formula	symmetry	system	method	remark	formation enthalpy [eV]
SnCa$_2$Ge$_2$	P4/mbm, No. 127	neutral Ca vacancy, 30-atom cell, from the pure elements	PBEsol	-	2.97
YScInN3	P3m1	neutral Y vacancy, 24-atom cell, from the pure elements	r2SCAN	-	9.01
AlGa$_2$BSb$_4$	R3m, No. 160	neutral interstitial Sb, 32-atom cell, from the pure elements	PBEsol	-	2.47
Al2Cu	P-3m1	neutral H interstitial, under +2% of biaxial strain in the (0001) plane ({111} on the underlying cubic axes), 27-atom cell, Al-rich	PBE+D3	doubtful: it includes the strain energy of another functional's geometry	0.48
PtRu$_2$	Immm, No. 71	neutral Ru vacancy, 27-atom cell, Pt-rich	PBE	-	2.42
WNbSe$_4$	P$\bar{6}$m2, No. 187	neutral W on the Se site (next to 3 Nb), 24-atom cell, from the pure elements	MACE-MPA-0 (machine-learned potential)	doubtful: it includes the strain energy of another functional's geometry	5.37
In$_2$GaAsSb$_2$	P3m1, No. 156	neutral interstitial In, 24-atom cell, from the pure elements	LDA	doubtful: it includes the strain energy of another functional's geometry	0.74
rock-salt yttrium monosulfide	-	neutral S vacancy, 32-atom cell, Y-rich	LDA	doubtful: it includes the strain energy of another functional's geometry	0.04